Computed values

Calculations on the (20-1) surface of Ni3Pt2 [P-1] with r2SCAN meta-GGA yield a surface energy of 1.81 J m⁻².
With r2SCAN meta-GGA, we obtain for rhombohedral Tl2GeF6 [R-3m, rhombohedral] a ⟨γ⟩_Wulff of 0.13 J m⁻², a fraction of the Wulff shape covered by the predominant {hkl} family of 44 %, a flatness of the equilibrium crystal habit of 1.16, an elongation of the Wulff polyhedron of 1, a Wadell sphericity of the Wulff polyhedron of 0.87 and an energy of formation for a particle 5 nanometres in size of -2.440 eV/atom.
Calculations on monoclinic CuMg30BSe32 [Cm, monoclinic] with HSEsol yield a computed bandgap of 2.48 eV.
Calculations on monoclinic Ca3MoO6 [P2_1/c, monoclinic] with HSE06 hybrid DFT yield a computed minimum vertical gap between the valence and conduction bands of 4.00 eV and a computed Eg^SOC of 3.80 eV.
With r2SCAN meta-GGA, we obtain for the (110) surface of Na14Tl [P42/mnm] a vacuum work function of 2.76 eV.
Calculations on the (21-30) surface of trigonal Ti10GaSb6 [P-31m, trigonal] with r2SCAN meta-GGA yield a surface energy of 1.25 J m⁻².
With optB86b-vdW, we obtain for rhombohedral Sc6TaTe7I7 [R32, rhombohedral] a sliding energy barrier of 0.20 meV/Å^2 and an interlayer sliding barrier (at the harder gap if there are two) of 0.60 meV/Å^2.
With r2SCAN meta-GGA, we obtain for tetragonal Cs2NaYH3F3 [P4/mmm, tetragonal] a heat of formation of -1.99 eV/atom.
With r2SCAN meta-GGA, we obtain for Ba4Ir2O9 [P-3m1] a heat of formation of -2.08 eV/atom.
With derived from HSE06, and from the study of doping limits (r²SCAN, against HSE06's band edges), we obtain for HgSc2HfS6 [C2/m] an energy span from the hole-doping limit to the electron-doping limit of 0.54 eV.
With the study of a defect (r²SCAN+rVV10, against HSE06's band edges, with one trapped carrier's self-interaction removed), we obtain for Cd on In's site in BeIn2S4 [Pc] an E_form (mid-gap Fermi level, growth conditions favoring the defect) of 0.67 eV.
Calculations on the (0001) surface of trigonal NaY2S3 [P-3m1, trigonal] with r2SCAN meta-GGA yield a surface energy of 0.59 J m⁻².
With r²SCAN+U, we obtain for orthorhombic LiFeSb2O7 [C222_1, orthorhombic] a mass density of 6.08 g/cm^3 and an E_hull (compound itself excluded from the hull) of 42 meV per atom.
With DFT (PBEsol), we obtain for monoclinic Ce2Ta2C3 [C2/m, monoclinic] a mass density of 11.07 g/cm^3, an E_hull (compound itself excluded from the hull) of -35 meV per atom and a N(EF) of 0.84 per eV per atom.
Calculations on the (102) surface of tetragonal Zn3BeTe4 [I-42m, tetragonal] (slab: large) with the study of adsorption in HSE06+D4 (starting from r²SCAN+rVV10's structures) yield an energy of adsorption of CO from the D4-corrected HSE06 hybrid functional of -0.86 eV.
With r2SCAN meta-GGA, we obtain for tetragonal Ti2BeAl [P4/mmm, tetragonal] a cell volume per atom of 14.6 Å^3/atom.
Calculations on the (110) surface of tetragonal Fe3B [I-4] with r2SCAN meta-GGA yield a vacuum work function of 4.23 eV.
With r2SCAN meta-GGA, we obtain for the (001) surface of Ruddlesden-Popper Ba2ZrO4 [I4/mmm] a surface energy of 0.60 J m⁻².
With r2SCAN meta-GGA, we obtain for the (0001) surface of Ca3LaN3 [P63/mmc] (remark: may be polar) a surface energy of 0.84 J m⁻².
Calculations on tetragonal Mg2NiIrAl [I4mm, tetragonal] with r2SCAN meta-GGA yield a shear modulus μ of 63 GPa and a modulus of elasticity of 155 GPa.
With HSE06 hybrid DFT, we obtain for monoclinic RbVN2 [C2/c, monoclinic] a computed minimum vertical gap between the valence and conduction bands of 2.23 eV.
With r2SCAN meta-GGA, we obtain for orthorhombic LuF3 [Pnma, orthorhombic] a ⟨γ⟩_Wulff of 0.69 J m⁻², a fraction of the Wulff shape covered by the predominant {hkl} family of 44 %, a flatness of the equilibrium crystal habit of 1.06, an elongation of the Wulff polyhedron of 1.25, a Wadell sphericity of the Wulff polyhedron of 0.88 and an energy of formation for a particle 5 nanometres in size of -4.324 eV/atom.
With r2SCAN meta-GGA, we obtain for spinel AlV2O4 [Fd-3m, cubic] an elongation of the Wulff polyhedron of 1.02, a flatness of the equilibrium crystal habit of 1, a ⟨γ⟩_Wulff of 1.96 J m⁻², an energy of formation for a particle 5 nanometres in size of -2.676 eV/atom and a Wadell sphericity of the Wulff polyhedron of 0.96.
With HSE06 hybrid DFT, we obtain for orthorhombic Be2PCl [Pna2_1, orthorhombic] a magnetic moment per atom of 0.00 μB per atom.
Calculations on monoclinic La2NSeF [P2_1/m, monoclinic] with r2SCAN meta-GGA yield a shear modulus μ of 36 GPa and a modulus of elasticity of 92 GPa.
With r2SCAN meta-GGA, we obtain for monoclinic MoB2 [C2/m, monoclinic] a magnetic moment per atom of 0.00 μB per atom.
Calculations on monoclinic AgAl9P4Se8 [C2, monoclinic] with r2SCAN meta-GGA yield a heat of formation of -0.85 eV/atom.
Calculations on a dilute As dopant in rhombohedral FeNi3Si4 [R3, rhombohedral] with r2SCAN meta-GGA yield a ΔH_sol(As) of 1.35 eV, a solution energy of As at the solubility limit of 1.47 eV, a volume change per As solute atom of 4.6 Å³ and a solution enthalpy difference (at saturation minus from the element) of 0.12 eV.
With DFT (PBEsol), we obtain for VNi2Be [P63/mmc] a heat of formation of -0.20 eV/atom.
Calculations on the (01-11) surface of trigonal LuCuZn2O4 [P-3m1, trigonal] with r2SCAN meta-GGA (remark: may be polar) yield a surface energy of 1.33 J m⁻².
As measured, RbI (Fm-3m) has a shear modulus of 4.9 GPa (polycrystal, 298 K) and a Young's modulus of 13 GPa (polycrystal, 298 K). With r²SCAN+rVV10, we obtain for rock-salt RbI [Fm-3m, cubic] a shear modulus μ of 6 GPa and a modulus of elasticity of 15 GPa.
With r2SCAN meta-GGA, we obtain for scheelite-type EuWO4 a cell volume per atom of 14.2 Å^3/atom.